DFT results

With r²SCAN, we obtain for In6AlAs7 (space group #119) an atomic volume of 27.6 Å³/atom.
Calculations on Sc2GeTe (space group #166) with GGA-PBEsol yield a lowest ω_opt(Γ) (< 0 if imaginary) of 127.1 cm^-1, an ab-plane electron-phonon resistivity at 300 K of 19.12 uOhm cm, a c-axis ρ_e-ph at 300 K of 20.53 uOhm cm, an electron-phonon coupling constant λ of 0.123 and an electron mean free path λ (300 K) of 20.58 nm.
Calculations on Ga2Se2Te (space group #160) with optB88-vdW (remark: without LO-TO splitting) yield a highest optical phonon frequency at Γ of 221 cm^-1.
With MACE-MPA-0 (machine-learned potential), we obtain for Bi2TeO6 (space group #68) a formation enthalpy of -1.28 eV atom⁻¹.